Simulation summary

According to harmonic transition-state theory on r²SCAN+rVV10//rev-vdW-DF2, the reaction Ru(chd)* → Ru(cyclo[CH2CHCHCHCHCH])* + H* on Ru(10-15) precovered with 13.3 O per nm² (1.35 nm² cell, chd: 1,3-cyclohexadiene) (remark: the same calculation in rev-vdW-DF2 missed its lab check on clean surfaces' barriers; the layer rearranges into a higher form than its reference, and a lower one may exist; the barrier may be too high, as the path starts above the reactants' lowest state; the search may have missed a lower arrangement of the layer; the barrier may be too low, as DFT didn't follow the whole path) has a log10 kf(200 °C) in s⁻¹ of 6.2, a log10 kf(300 °C) in s⁻¹ of 7.5, a log10 kf(400 °C) in s⁻¹ of 8.4 and a log10 of the reverse reaction rate per site in s⁻¹ at unit coverages and 300 °C of 11.5.
According to harmonic transition-state theory on rev-vdW-DF2, the reaction MoOF4* → MoOF3* + F* on Mo(110) precovered with 10.7 Si per nm² (1.12 nm² cell) (remark: this method missed its lab check on clean surfaces' barriers; may be too fast, as any rise to the separated fragments isn't counted) has a log10 kf(200 °C) in s⁻¹ of 11.3, a log10 kf(300 °C) in s⁻¹ of 11.4, a log10 kf(400 °C) in s⁻¹ of 11.5 and a log10 of the reactive sticking coefficient at 300 °C of 0.0.
At the harmonic transition-state theory on optB88-vdW//rev-vdW-DF2 level, Rh(acac)3* ⟶ Rh(CH3C(O)CHC(CH2)O)(acac)2* + H* over Rh(211) at a precoverage of 5.6 O nm⁻² (1.78 nm² cell, acac: acetylacetonate) (remark: the same calculation in rev-vdW-DF2 missed its lab check on clean surfaces' barriers; may be too fast, as any rise to the separated fragments isn't counted) shows a log10 kf(200 °C) in s⁻¹ of 6.7, a log10 kf(300 °C) in s⁻¹ of 7.7 and a log10 kf(400 °C) in s⁻¹ of 8.3.
According to harmonic transition-state theory on RPBE//rev-vdW-DF2, the reaction Ir(MeCp)(cod)* + O* → Ir(cod)* + cyclo[C(CH3)CH(O)CHCHCH]* on Ir(100) (cod: 1,5-cyclooctadiene) (remark: the path may rise further; only an estimate, as no saddle converged) has a log10 of the forward rate constant in site⁻¹ s⁻¹ at 200 °C and unit coverages of 11.1, a log10 of the forward rate constant in site⁻¹ s⁻¹ at 300 °C and unit coverages of 11.2, a log10 of the forward rate constant in site⁻¹ s⁻¹ at 400 °C and unit coverages of 11.4 and a log10 of the reverse reaction rate per site in s⁻¹ at unit coverages and 300 °C of -9.3.